Calculated properties

YGaSc4N6 (No. 13) (2 + 2 superlattice) was studied in PBE, where its average bond length from Y to its 6 closest atoms equals 2.351 Å and its average bond length from Ga to its 6 closest atoms equals 2.272 Å.